First-principles data

PtCdPb, (110) film, about 9 Å thick, with Ag for the outermost Cd
functional: revPBE
workfunction: 4.24 eV

ordered Mg₀.₂Zn₀.₈Te(112̄0) surface (R3m, no. 160), 4.4 Å thick layer
functional: DFT-PBE
E_surf: 0.19 J m-2

CsCNS(100) surface (Pnma, no. 62), 4.0 Å thick layer
functional: DFT-PBE
electron affinity χ: 1.40 eV

SrHfSbBi(112̄0) surface (R3m, no. 160), 6.4 Å thick layer
functional: DFT-PBEsol
workfunction: 3.60 eV